Simulation summary

* rhombohedral AlAg [R-3m, no. 166], (0001) slab, t_film = 9.0 Å: GGA-PBE surface energy γ 0.81 J/m²
* trigonal WTaS2Se2 [P3m1, no. 156], Cl substituting for S (ClS) (next to 3 Ta), site fraction 1/8: LDA electronic density of states near the Fermi level (within about 0.4 eV) 0.257 states/eV per atom
* tetragonal Cu2Pt [I4/mmm, no. 139]: MEAM (force field) (remark: doubtful: it relaxed to a cell whose proportions differ from the given one's by over 8%) volume per atom 13.0 Å³ per atom
* rhombohedral ordered AlP0.5As0.5 [R3m, no. 160], (11-20) slab, t_film = 9.9 Å: GGA-PBEsol electron affinity 4.74 eV
* monoclinic InAl2B3SbAs5 [Cm, no. 8]: GGA-PBEsol (remark: doubtful: the gap is so narrow that the bands may be inverted) average electron effective mass 0.33 m_0
* SnGeO4 [I-4m2], (100) surface, 3.9 Å film: GGA-PBEsol surface energy γ 0.75 J/m²
* Pd3Sb4 [C2/m]: GGA-PBEsol electronic density of states near the Fermi level (within about 0.4 eV) 0.446 states/eV per atom
* tetragonal Ni2LaGe2 [I4/mmm, no. 139], (100) slab, t_film = 4.2 Å: GGA-PBEsol workfunction 3.97 eV
* trigonal ordered HfS1.5Se0.5 [P3m1, no. 156], neutral Se vacancy (VSe), 24-atom supercell, referenced to the pure elements: SCAN (remark: doubtful: it includes the strain energy of another functional's geometry) defect formation energy 3.79 eV
* hexagonal Mg2PCl [P-6m2, no. 187]: GGA-PBEsol average electron effective mass 0.28 m_0
* HfTiSi4 [Amm2], (010) surface, 7.2 Å film: vdW-DF-C09 electronic density of states near the Fermi level (within about 0.2 eV) 0.643 states/eV per atom
* rhombohedral ordered In0.8Al0.2P [R3m, no. 160], (11-20) slab, t_film = 8.2 Å: GGA-PBEsol electron affinity 4.05 eV
* InGaAlAs3 [Imm2], (100) surface, 8.2 Å film: GGA-PBEsol surface energy γ 0.66 J/m²
* rhombohedral WSSe [R3m, no. 160]: LDA formation energy from the elements -0.80 eV atom⁻¹
* tetragonal ZnCd2SSe2 [I-4m2, no. 119]: PBE0 computed largest gap near EF 2.468 eV, computed energy gap between occupied and unoccupied states 2.468 eV
* W2C [Pbcn]: GGA-PBEsol volume per atom 12.3 Å³ per atom
* orthorhombic AlInPAs [Pmm2, no. 25], S substituting for P (SP), 25% S doping, -1.5% biaxial strain in the (001) plane ({001} in the parent tetragonal cell): revPBE computed largest gap near EF 0.436 eV, computed energy gap between occupied and unoccupied states 0.000 eV
* rock-salt RbCl [Fm-3m], (001) surface, 6.5 Å film: GGA-PBE computed energy gap 4.79 eV; vs lab value: bulk RbCl (Fm-3m): band gap 8.3 eV
* orthorhombic K2S3 [Cmc2_1, no. 36], (100) slab, t_film = 7.3 Å: GGA-PBE computed energy gap 1.62 eV
* Co2NiCu [C2/m]: PET-OMat-S (machine-learned potential) volume per atom 11.1 Å³ per atom
* tetragonal IrLaP [I4_1md, no. 109], (110) slab, t_film = 7.3 Å: GGA-PBEsol surface energy γ 1.24 J/m²
* tetragonal BaLi4N2 [I4_1/amd, no. 141]: GGA-PBEsol K0 52 GPa
* trigonal Al6N5P [P3m1, no. 156], neutral H at an interstitial site (H_i), 36 atoms/cell: GGA-PBEsol (remark: doubtful) electronic density of states near the Fermi level (within about 0.4 eV) 0.089 states/eV per atom
* orthorhombic NbZrN2 [Pmma, no. 51]: PET-OMat-S (machine-learned potential) formation energy from the elements -1.39 eV atom⁻¹